Simulation summary

When S3Tl2(010) (space group Cc, No. 9) is calculated with r2SCAN+rVV10, the surface energy is 0.3 J/m^2. We ran r²SCAN on Ga2LaPdPt(112) (space group P4/nmm, No. 129) and found that its surface energy is 1.1 J/m^2. We ran r2SCAN+rVV10 on BiSbTe4Tl2(111) (space group P2/m, No. 10) and found that its surface energy is 0.3 J/m^2. When the (001) surface of Ba3V2O7 (space group I4/mmm) is calculated with r²SCAN, the surface energy is 0.4 J/m^2.